At the PBEsol level, a neutral Na vacancy in CsNaHgTe2 (C2/m) (30-atom cell) (remark: doubtful: the moment doesn't fit the electron count, so bands are partly filled on this k-mesh) shows a net spin magnetic moment per cell of 0.887 Bohr magnetons and a maximum local spin moment of 0.105 Bohr magnetons.
According to r²SCAN+SOC, the (110) face of ordered Hf0.6Zr0.4C (I4/mmm, tetragonal) (film thickness 6.9 Å) has an electronic DOS in a window of about ±0.2 eV centered on the Fermi energy of 0.147 states/eV per atom.